First-principles data

Crystal; Symmetry; Case; Method; Remark; Result; experiment
cubic strontium titanate; Pm-3m; in the unit cell of CaTiO3; PBEsol; -; bulk modulus K 220 GPa; unstrained SrTiO3 (cubic perovskite, Pm-3m): bulk modulus = 177 GPa (298 K)
potassium phosphide; P63/mmc; -; revPBE; without LO-TO splitting; highest Γ-point phonon frequency 167 1/cm; -
AuCuSn2; C2/m; -3% uniaxial strain along [001]; PBEsol; -; N(E) within ~0.4 eV of E_F 0.369 states/eV per atom; -
GaInO3; R32; -; PBEsol; -; conduction-band effective mass 0.18 m_e; -